When an O atom (of a hydroxyl; neighbours Ga at 1.84 Å (which has 4 O), Zn at 2.00 Å (5 O); H at 1.001 Å; 1.0 Å from the defect) at interstitial H (charge -1; as a hydroxyl; nearest metals Ga at 2.2 Å, In at 2.5 Å, Zn at 2.6 Å, Ga at 2.7 Å and Ga at 2.8 Å) in amorphous InGaZnO4 (cooled at 3 K/ps) is calculated with HSE06 ΔSCF on r2SCAN geometries (remark: a learned potential made the glass; it may ionize in a larger cell; metals trap two of the electrons, and in HSE06 such forms are almost never as stable as charge +1; includes a lasting rearrangement of the glass; without the cell's charged background, about 0.2 eV higher per unit of positive charge), the core-level O 1s binding-energy shift (relative to its element's mean in the defect-free film) is 1.16 eV.